First-principles data

r²SCAN run on HfV₄C₃ [P6₃/mmc], -2% axial strain in the [0001] direction finished: mean transverse strain ε_trans = 0.493 %
PBEsol run on CoNi3Si4 [R3], -1% uniaxial strain along [0001] finished: mean transverse strain ε_trans = 0.327 %
r²SCAN run on Mg₃Zn₃S₅Se [P3m1], -2.25% axial strain in the [112̄0] direction finished: mean transverse strain ε_trans = 0.675 %
PBE+D3(BJ) run on Bi2Te2Se [R3m], +0.8% uniaxial strain along [1-100] finished: mean transverse strain ε_trans = -0.270 %
PBE run on PtNi2 [I4/mmm], +1.6% uniaxial strain along [110] finished: mean transverse strain ε_trans = -0.607 %
PBE run on TaNb₂Ru₉ [P4/mmm], -1.6% axial strain in the [110] direction finished: mean transverse strain ε_trans = 0.453 %
PBEsol run on TiRuIrAl [P4mm], +3% axial strain in the [001] direction finished: mean transverse strain ε_trans = -0.730 %
PBE run on BaMnPBi [I4/mmm], -1.5% axial strain in the [001] direction (remark: not the ground state) finished: mean transverse strain ε_trans = 0.339 %
PBEsol run on ScBi2FeO6 [R3], +1.2% uniaxial strain along [0001] finished: mean transverse strain ε_trans = -0.207 %
rVV10 run on GeScSb3S7 [P3m1], -2% uniaxial strain along [0001] finished: mean transverse strain ε_trans = 0.363 %
r²SCAN+rVV10 run on ReNCl₄ [I4], +1.6% axial strain in the [001] direction finished: mean transverse strain ε_trans = -0.438 %
PBE+D3(BJ) run on trigonal Te [P3₁21], +1.5% axial strain in the [112̄0] direction finished: mean transverse strain ε_trans = -0.420 %
PBE+D3(BJ) run on Ni3TeP3Cl3 [R3], +1.6% uniaxial strain along [0001] finished: mean transverse strain ε_trans = -0.364 %
PBEsol run on GdGa2AlO6 [R3], +1.5% uniaxial strain along [0001] finished: mean transverse strain ε_trans = -0.293 %
PBE run on Si₃C [R3m], -3% axial strain in the [11̄00] direction finished: mean transverse strain ε_trans = 0.368 %
rev-vdW-DF2 run on TaMoS3Se [P3m1], -1% uniaxial strain along [1-100] finished: mean transverse strain ε_trans = 0.221 %